Computed values

- O vacancy near the interface in Hf₀.₅Zr₀.₅O₂/SiO₂/Si(001), 1.8 Å into the amorphous Hf0.5Zr0.5O2 from interface 3, the second interface of SiO2 with Hf0.5Zr0.5O2, at a site bonded to 1 Hf + 1 Si, Fermi level at the VBM of Si, against O2 molecules: HSE06 hybrid DFT (remark: one site in one model; not converged with the cell's size; a lower structure may be missing; not checked against measurements) formation energy (charge +2) 6.38 eV
- an isolated pair of neutral Be and Mn atoms, lowest electronic state found, relative to the separate atoms: scalar-relativistic MP2 (remark: not checked against measurements) interaction energy (0.8 Å apart) 47.83 eV, interaction energy (0.9 Å apart) 28.83 eV, interaction energy (1 Å apart) 18.17 eV, interaction energy (1.1 Å apart) 12.36 eV, interaction energy (1.2 Å apart) 9.227 eV, interaction energy (1.5 Å apart) 4.691 eV
- isolated Ga atom on defective free-standing ML 1T-PtS₂ (one V_S, upper S sublayer): rev-vdW-DF2 on r²SCAN+rVV10 geometries (remark: the same calculation in r2SCAN+rVV10 missed its lab check; may not be converged; a lower state that displaces an atom of the sheet isn't counted) binding energy (at its deepest site, against the free atom, positive if bound) 2.70 eV, energy relative to an adatom on the pristine sheet (at its deepest site) -0.92 eV
- clean C54-TiSi₂(001) surface, MoO2Br2 adsorbed, 1.57 nm² supercell: r²SCAN+rVV10 (remark: includes a rearrangement of the surface; the slab has a lower form) change in the cell's dipole moment on adsorption (positive if its positive end points outward) -0.50 e Å, change in work function on adsorption 0.55 eV, zero-point correction to the adsorption energy 0.03 eV, harmonic entropy of adsorption (250 °C, 1 bar) -218 J/(mol K)
- bare Cu(111) slab, C atom (bonded to 3 H and Al; one of 2 alike) of intact adsorbed AlMe2Cl, adsorption density 1.14 nm⁻²: r²SCAN+rVV10 shortest bond length C-H 1.09 Å, longest bond length C-H 1.10 Å, bond length C-Al 1.97 Å, height above the adsorbate-free surface's top heavy atom 3.0 Å
- SiCl₄ adsorbed on (112)-oriented, Si-terminated tetragonal MoSi₂ after prior adsorption of 7.3 N atoms/nm², surface cell area 1.24 nm²: rev-vdW-DF2 (remark: this method missed its lab check on clean surfaces; the surface itself rearranges; the layer has a lower arrangement that the search missed; may include a further rebuilding of the surface) adsorption energy (negative if bound) -0.52 eV, change in adsorption energy from the clean surface (positive if weaker) -0.11 eV
- gas-phase dissociative ionization e⁻ + tBuNHNH2 → CH3C(CH2)(CH3)NHNH2 + H⁺ + 2 e⁻, parent molecule: tert-butylhydrazine: ωB97M-V//ωB97X-D3(BJ) thermochemical threshold energy at 0 K 17.77 eV
- [Ti(C₄H₅O₄)(OH)₃(H₂O)]⁰(aq), distorted octahedral, singlet, ligand bound by 2 carboxyl O, protonated at carboxyl O; ligand, in any protonation state: succinate: ωB97M-V/SMD//B3LYP-D4 with no outer waters intrinsic atomic orbital charge on Ti 1.49 e, intrinsic atomic orbital charge on the succinate ligand -0.49 e, mean intrinsic atomic orbital charge per hydroxide ligand -0.37 e, intrinsic atomic orbital charge on the water ligand 0.11 e, intrinsic atomic orbital charge on the most positive H 0.440 e